Within PBEsol, a cubic ScO(100) slab (space group Fm3̄m, #225) is found to have a work function of 2.12 eV.
Within r²SCAN, the (10-13) surface of ScAg3Hg2 (space group P-62m) is found to have a work function of 3.84 eV.
a cubic Hf₂SiN₄(100) slab (space group Fd3̄m, #227) was studied in r²SCAN, where its work function equals 4.74 eV.
a hexagonal Ti₃Ta₂Ir₃O(112̄2) slab (space group P6₃/mcm, #193) was studied in PBEsol, where its work function equals 4.33 eV.
Within r²SCAN, a tetragonal TiV₄MnRu₂(104) slab (space group P4/mmm, #123) is found to have a work function of 4.54 eV.
Within r²SCAN, a tetragonal TcZn₃In₈Sn₄P₁₆(112) slab (space group P4̄m2, #115) is found to have a work function of 4.92 eV.
a trigonal CaZr₂N₃(0001) slab (space group P3̄m1, #164) was studied in r²SCAN, where its work function equals 3.25 eV.
Within r²SCAN, the (110) surface of MgPdIn (space group F-43m) is found to have a work function of 4.00 eV.
Within r²SCAN, the (100) surface of CoP (space group P21/c) is found to have a work function of 5.23 eV.
a rhombohedral Sn₃Si₂O(PO₄)₆(0001) slab (space group R3̄, #148) was studied in r²SCAN, where its work function equals 7.89 eV.
Within r²SCAN, a hexagonal YHf₂(213̄1) slab (space group P6/mmm, #191) is found to have a work function of 3.30 eV.
Within r²SCAN, a hexagonal V₄SiC₃(101̄0) slab (space group P6₃/mmc, #194) is found to have a work function of 4.19 eV.